Pb2HfZrO6 (space group R3m), at 6 GPa by DFT (PBE) → lattice constant a 5.836 Å, lattice constant c 14.45 Å, density 9.122 g/cm³, mean distance to the nearest neighbour 2.114 Å, shortest distance from Zr to its first shell of neighbours 2.030 Å, longest distance from Zr to its first shell of neighbours 2.154 Å
MoW2N3 (space group P-62c), -1% biaxial strain in the (11-20) plane by DFT (PBEsol) → lattice constant a 4.903 Å, lattice constant c 5.663 Å, density 14.12 g/cm³, mean distance to the nearest neighbour 2.161 Å, shortest distance from N to its first shell of neighbours 2.154 Å, longest distance from N to its first shell of neighbours 2.181 Å
rhombohedral Na2HfMoO6 (space group R3), +0.5% uniaxial strain parallel to [1-100] by DFT (PBEsol) → lattice constant a 5.522 Å, lattice constant c 13.60 Å, density 5.793 g/cm³, mean distance to the nearest neighbour 2.020 Å, shortest distance from Na to its first shell of neighbours 2.397 Å, longest distance from Na to its first shell of neighbours 2.416 Å
Ga2TeSe (space group P-6m2), at 4 GPa by PBE+D3(BJ) → lattice constant a 3.835 Å, lattice constant c 15.53 Å, density 5.810 g/cm³, mean distance to the nearest neighbour 2.473 Å, shortest distance from Te to its first shell of neighbours 2.601 Å, longest distance from Te to its first shell of neighbours 2.601 Å
monoclinic HfZrO4 (HZO) (space group Pc) by DFT (PBE) → lattice constant a 5.105 Å, lattice constant b 5.075 Å, lattice constant c 5.295 Å, density 8.079 g/cm³, mean distance to the nearest neighbour 2.072 Å, β of the conventional cell 90.20 °
AlNbN2Br2 (space group Pm), -0.5% biaxial strain in the (100) plane by PBE+D3(BJ) → lattice constant a 5.637 Å, lattice constant b 3.244 Å, lattice constant c 5.634 Å, density 4.968 g/cm³, mean distance to the nearest neighbour 2.183 Å, shortest distance from N to its first shell of neighbours 1.913 Å
rhombohedral NaSr3VO6 (space group R-3c) by PBE+U → lattice constant a 9.647 Å, lattice constant c 11.56 Å
Fe4CoB2P (space group I4/mcm) by DFT (PBE) → lattice constant a 5.349 Å, lattice constant c 10.48 Å
cubic SrCaHfTiO6 (space group F-43m) by DFT (PBE) → lattice constant a 8.051 Å, density 5.728 g/cm³, mean distance to the nearest neighbour 2.148 Å
hexagonal MoSeTe (space group P-6m2), (0001) in-plane biaxial strain of +1.5% by PBE+D3(BJ) → lattice constant a 3.429 Å, lattice constant c 13.09 Å, density 7.537 g/cm³, mean distance to the nearest neighbour 2.631 Å, shortest distance from Se to its first shell of neighbours 2.560 Å, longest distance from Se to its first shell of neighbours 2.560 Å
tetragonal Fe2Co3Ni3 (space group P4mm), -0.75% uniaxial strain parallel to [110] by DFT (PBEsol) → lattice constant a 3.472 Å, lattice constant c 6.986 Å, density 9.163 g/cm³, mean distance to the nearest neighbour 2.444 Å, shortest distance from Fe to its first shell of neighbours 2.441 Å, longest distance from Fe to its first shell of neighbours 2.483 Å
trigonal HfZrNbS6 (space group P3m1) by PBE+D3(BJ) → lattice constant a 3.520 Å, lattice constant c 17.17 Å, density 5.002 g/cm³, mean distance to the nearest neighbour 2.520 Å, shortest distance from S to its first shell of neighbours 2.505 Å, longest distance from S to its first shell of neighbours 2.536 Å
trigonal GaAlN2 (space group P3m1), P3m1 configuration, 17% heteroatomic pairs by DFT (PBE) → lattice constant a 3.173 Å, lattice constant c 15.41 Å, density 4.626 g/cm³, mean distance to the nearest neighbour 1.926 Å
monoclinic Hf2VN3 (space group P2/m), (001) in-plane biaxial strain of -2.4% by DFT (PBEsol) → lattice constant a 5.272 Å, lattice constant b 3.033 Å, lattice constant c 7.728 Å, density 12.09 g/cm³, mean distance to the nearest neighbour 2.128 Å, shortest distance from Hf to its first shell of neighbours 2.108 Å
orthorhombic Tl6VNbO8 (space group Amm2) by DFT (PBE) → lattice constant a 11.13 Å, lattice constant b 8.444 Å, lattice constant c 7.440 Å, density 7.118 g/cm³, mean distance to the nearest neighbour 2.093 Å, shortest distance from Tl to its first shell of neighbours 2.486 Å
cubic barium titanate, at a pressure of 1.5 GPa by DFT (PBE) → lattice constant a 4.008 Å, density 6.013 g/cm³, mean distance to the nearest neighbour 2.170 Å, shortest distance from Ba to its first shell of neighbours 2.834 Å, longest distance from Ba to its first shell of neighbours 2.834 Å, change in volume -0.901 % [lab value: BaTiO3 (cubic perovskite, Pm-3m) at ambient pressure: a = 4.012 Å (cubic phase, stable above 393 K); BaTiO3 (cubic, Pm-3m) at ambient pressure: density 6.02 g/cm³]